{"formula": "ZrRe2", "sg": "P63/mmc", "xc": "GGA-PBEsol", "heat of formation [eV atom⁻¹]": -0.35}
{"formula": "Mg4SbAsN", "sg": "Cmcm, orthorhombic", "xc": "GGA-PBEsol", "heat of formation [eV atom⁻¹]": -0.56}